DFT results

Q: What does r2SCAN+rVV10 give for BaGa2Te4 (space group P4/nbm)?
A: The ρ is 5.38 g/cm3, the signed distance to the hull of all other phases (positive above) is -48 meV atom⁻¹ and the cohesion energy is 3.55 eV/atom.

Q: What does r2SCAN+U give for Mg10Mn3O16 (space group C2/m)?
A: The ρ is 3.79 g/cm3 and the signed distance to the hull of all other phases (positive above) is 17 meV atom⁻¹.

Q: What does DFT (r2SCAN) give for OsIr3Al5 (space group Cmmm)?
A: The ρ is 12.30 g/cm3, the signed distance to the hull of all other phases (positive above) is 43 meV atom⁻¹, the cohesion energy is 6.14 eV/atom and the total DOS at the Fermi energy is 0.26 per eV per atom.

Q: What does DFT (r2SCAN) give for Be3AsN (space group R3c)?
A: The ρ is 4.04 g/cm3, the signed distance to the hull of all other phases (positive above) is 430 meV atom⁻¹ and the cohesion energy is 4.08 eV/atom.